First-principles data

Task: estimate the r²SCAN+D3(BJ) result for Si substituting for Ga in Ga2Se5 (I4/m) (1 in 8).
Answer: energy of substitution 1.61 eV

Q: What does r2SCAN give for the point defect S_O (next to 1 Ca, 1 Te and 1 Zr) in Zr2CaTeO8 (No. 65) (1 in 16)?
A: The energy of substitution is 3.75 eV.

Q: What does MS-PBEl give for the point defect Sn_Ga (site 1 of 3) in Ga3In3P5As (No. 6) (1 in 6) (remark: doubtful: it includes the strain energy of another functional's geometry)?
A: The energy of substitution is 1.29 eV.

Q: What does r²SCAN+SOC give for Bi at the Al position in D0c AlPt3 (1 of 8 replaced) (remark: doubtful: it includes the strain energy of another functional's geometry)?
A: The energy of substitution is 3.32 eV.

Q: What does vdW-DF-C09 give for the point defect Sn_Si in Au4Si (No. 20) (1 in 6) (remark: doubtful: it includes the strain energy of another functional's geometry)?
A: The energy of substitution is 0.73 eV.

Task: estimate the PBEsol result for the point defect N_O (next to 2 Ge) in AlYGeO5 (No. 55) (1 in 20).
Answer: energy of substitution 5.19 eV

Task: estimate the r²SCAN+D4 result for As substituting for Te in CuAlSTe (Cc) (1 in 10).
Answer: energy of substitution 0.82 eV

Q: What does r²SCAN+SOC give for Si substituting for As (site 2 of 3) in In4Al3P4As3 (Cm) (1 in 9) (remark: doubtful: it includes the strain energy of another functional's geometry)?
A: The energy of substitution is 1.86 eV.

Task: estimate the MS-PBEl result for the point defect Sn_Al in AlIn3AsSb3 (No. 156) (1 in 4) (remark: doubtful: it includes the strain energy of another functional's geometry).
Answer: energy of substitution 0.61 eV

Task: estimate the HSE06 result for F substituting for O (site 1 of 2) in CaZn2TeO6 (R3) (1 in 24).
Answer: energy of substitution -0.35 eV

Q: What does r2SCAN give for the point defect Ag_Ta in TaAs (No. 109) (1 in 18)?
A: The energy of substitution is 3.51 eV.

Q: What does HSE06 give for the point defect Ta_Mo in ordered W0.875Mo0.125 (No. 166) (1 in 4) (remark: doubtful)?
A: The energy of substitution is -0.66 eV.

Task: estimate the HSE06 result for In substituting for Si in orthorhombic Ba2SiO4 (Pnma) (1 in 4).
Answer: energy of substitution 8.81 eV

Q: What does SevenNet-0 (machine-learned potential) give for the point defect Cl_I (site 2 of 2) in a sheet of Bi2SSeI2 (1 in 12)?
A: The energy of substitution is -0.64 eV.

Q: What does SCAN+rVV10 give for the point defect Al_Si in Pd3Mg2Si (No. 166) (1 in 4) (remark: doubtful: it includes the strain energy of another functional's geometry)?
A: The energy of substitution is -0.13 eV.

Q: What does HSE06 give for Bi substituting for Ta in Ta2GaC MAX phase (P63/mmc) (1 in 16)?
A: The energy of substitution is 5.78 eV.

Task: estimate the PBEsol result for the point defect Na_Si in Mn5Si3-type Y5Si3 (1 in 12).
Answer: energy of substitution 3.70 eV

Task: estimate the MACE-MPA-0 (machine-learned potential) result for the point defect Cd_In (6-fold site) in In5Sr (No. 216) (1 in 20).
Answer: energy of substitution 0.03 eV

Q: What does PET-MAD-S 1.6 (machine-learned potential) give for the point defect Sr_Ca in Al4IrCaSi2 (No. 123) (1 in 4)?
A: The energy of substitution is -0.14 eV.

Q: What does PET-OMat-S+D3(BJ) (machine-learned potential) give for the point defect Cl_S (site 6 of 7) in Zn4Cd2MgS7 (No. 8) (1 in 14)?
A: The energy of substitution is 0.43 eV.

Q: What does HSE06 give for the point defect Co_In in TlSe-type In0.5Ga0.5Te (No. 140) (1 in 8) (remark: doubtful: it includes the strain energy of another functional's geometry)?
A: The energy of substitution is 1.79 eV.

Q: What does r²SCAN+rVV10 give for the point defect Re_Ga in hexagonal GaYO3 (No. 185) (1 in 6)?
A: The energy of substitution is 4.05 eV.

Q: What does rev-vdW-DF2 give for the point defect In_Al in Al4Ti2Hf (No. 139) (1 in 16)?
A: The energy of substitution is 0.71 eV.

Q: What does r2SCAN give for Sc substituting for Cr in MgCrO3 (R-3) (1 in 8)?
A: The energy of substitution is -3.01 eV.

Task: estimate the MACE-MPA-0 (machine-learned potential) result for the point defect Bi_Os in OsCl4 (No. 65) (1 in 6) (remark: doubtful: it includes the strain energy of another functional's geometry).
Answer: energy of substitution -1.95 eV

Q: What does PBEsol give for the point defect Rb_Ba in ZnBaP2O7 (No. 2) (1 in 4)?
A: The energy of substitution is 5.30 eV.

Task: estimate the LDA result for the point defect Au_Cu in RhCuLi2O4 (No. 10) (1 in 4) (remark: doubtful: it includes the strain energy of another functional's geometry).
Answer: energy of substitution 1.79 eV

Task: estimate the r²SCAN+rVV10 result for the point defect N_Se in Ta2Se (No. 129) (1 in 8).
Answer: energy of substitution -0.14 eV

Task: estimate the PBEsol result for the point defect Ag_Pt in PtCs3H5 (No. 127) (1 in 4).
Answer: energy of substitution 2.80 eV

Task: estimate the PET-MAD-S 1.6 (machine-learned potential) result for the point defect Sc_Y (site 2 of 2) in Y3GeTe2 (No. 12) (1 in 18).
Answer: energy of substitution 0.56 eV

Task: estimate the r²SCAN+D4 result for S substituting for O (next to 6 Sr) in Sr3CaO4 (Pm-3m) (1 in 16).
Answer: energy of substitution 2.96 eV

Task: estimate the HSE06 result for the point defect Sn_Ta (14-fold site) in Al3Ta5 (No. 69) (1 in 20).
Answer: energy of substitution 1.35 eV